[GGA-PBEsol] Tl2HgSnS4 (C2), on the lattice of Cs2HgSnS4: computed smallest direct gap = 1.814 eV
[GGA-PBEsol] monoclinic AuH2KS2 (Pm, monoclinic), constrained to the RbAuH2S2 lattice: computed smallest direct gap = 1.154 eV
[HSE06] trigonal Hg3PbSSe3 (P3m1, trigonal), -1.5% isotropic strain within the (0001) plane: computed smallest direct gap = 0.720 eV, energy relative to the unstrained cell = 3.095 meV/atom, mean in-plane stress, positive in tension = -1.218 GPa
[evGW@r2SCAN] orthorhombic AuLi2S2Se2Ta (Fmm2, orthorhombic): computed smallest direct gap = 2.435 eV